Simulation summary

B2 O6 Si1 Zn1 in R-3 by r2SCAN -> volume 8.2 Å³ per atom